Computed values

formula, system, theory, remark, "gold-hydrogen bond length, charge state -1 [angstrom]", harmonic Au-H stretch frequency at charge -1 [1/cm], anharmonic Au–H stretch-mode frequency at charge state -1 [1/cm], "Au-D stretch frequency in the harmonic approximation, charge state -1 [1/cm]", anharmonic Au-D stretch wavenumber at charge state -1 [1/cm]
Au on Si's site with added H near the interface of SiO2 on Si0.75Ge0.25(001) strained to Si, "in the Si0.75Ge0.25, 3.6 Å away from interface 1", DFT-r2SCAN, one site in one model; this method missed its lab check, 1.632, 1862, 1757, 1321, 1268